First-principles data

Sr6CaLa7 (Pm) by GGA-PBEsol → density 4.494 g cm⁻³, nearest-neighbor distance averaged over all atoms 3.749 Å, a 6.640 Å, lattice parameter b 3.813 Å, c-axis length 22.55 Å, angle β between the conventional lattice vectors a and c 95.43 degrees